{"compound": "half-Heusler CaLiP", "method": "DFT (r2SCAN)", "formation energy [eV/atom]": -1.11}
{"compound": "HfTiZr4N6", "space_group": "P3m1, #156", "method": "DFT (PBEsol)", "formation energy [eV/atom]": -1.91}
{"compound": "SnNi5Sb", "space_group": "P4/mmm, #123", "method": "DFT-LDA", "formation energy [eV/atom]": -0.18}
{"compound": "Pt4VMnMo2", "space_group": "Cmmm, #65", "method": "MS-B86bl", "remark": "doubtful: it includes the strain energy of another functional's geometry", "formation energy [eV/atom]": -0.44}
{"compound": "Ba2Sb2O5", "space_group": "P21/c", "method": "MACE-MPA-0+D3(BJ) (machine-learned potential)", "formation energy [eV/atom]": -2.26}
{"compound": "Sn2Se2S", "space_group": "Pm, #6", "method": "rVV10", "formation energy [eV/atom]": -0.41}
{"compound": "GeSi2", "space_group": "C2/m, #12", "method": "DFT (PBEsol)", "formation energy [eV/atom]": 0.01}
{"compound": "Au5Ta", "space_group": "P4/mmm, #123", "method": "DFT (r2SCAN)", "formation energy [eV/atom]": -0.05}
{"compound": "PtWGe", "space_group": "P4/nmm, #129", "method": "PET-OMat-S (machine-learned potential)", "formation energy [eV/atom]": -0.06}
{"compound": "Ga3BP4", "space_group": "Cm, #8", "method": "DFT (r2SCAN)", "formation energy [eV/atom]": -0.33}
{"compound": "SnPt2TiSr", "space_group": "I-4m2, #119", "method": "vdW-DF3-opt1", "formation energy [eV/atom]": -0.80}
{"compound": "Zn2Cu2ZrSr", "space_group": "P-3m1, #164", "method": "DFT-LDA", "formation energy [eV/atom]": -0.21}